Simulation summary

crystal  symmetry  system  theory  remark  result
amorphous multicomponent oxide with In, Ga and Zn cations in a mole ratio of 2:3:1  -  quenched structure 8, no defects  r²SCAN ΔSCF  such values missed their lab check; a learned potential made the glass  avg. O 1s − In 3d BE separation shift (sample minus In2O3 crystal) 0.21 eV; shift in the mean binding-energy separation (O 1s minus Ga 2p) with respect to crystalline β-Ga2O3 -0.15 eV; avg. O 1s − Zn 2p BE separation shift (sample minus ZnO crystal) -0.16 eV
gas-phase ion-pair formation e⁻ + Ir(iPr-amd)(C2H4) → Ir(C2H4)⁻ + iPr-amd⁺ (rearranged) + e⁻  -  iPr-amd: N,N'-diisopropylacetamidinato  PBE0-D3(BJ)//ωB97X-D3(BJ)  not checked against measurements; a ground state's spin is unsure  thermochemical threshold at 0 K 8.67 eV
β-gallium sesquioxide  C2/m  In_Ga–O_i, charge -1, spin 1/2, on the Ga site with 6 O at a mean 2.00 Å, about C1 symmetry, nucleus: O with 2 Ga at 2.02 to 2.10 Å, 2 O at 2.15 to 2.16 Å and 1 In at 2.29 Å, part of the defect and with the most spin  HSE06  this charge is never the stable one  ¹⁷O A_iso -38.2 MHz; A_dip(¹⁷O) (A∥ = A_iso + 2A_dip) -112 MHz; eQV_zz/h at the ¹⁷O nucleus -9.90 MHz; EFG asymmetry parameter η 0.54; atomic spin population (Voronoi partitioning) 0.670 electrons; s-projected spin magnetization within the atom's PAW sphere 0.010 electrons
reaction Al(C2H5)(EtCp)* → Al(C2H5)* + (EtCp)* on Al/Ir-terminated IrAl(110)  -  -  harmonic transition-state theory on RPBE//rev-vdW-DF2  an adsorbate's ring lies on the surface, and has nearly left its metal  log10 of the forward rate constant in s⁻¹ at 200 °C 10.1; log10 of the forward rate constant in s⁻¹ at 300 °C 10.8; log10 of the forward rate constant in s⁻¹ at 400 °C 11.2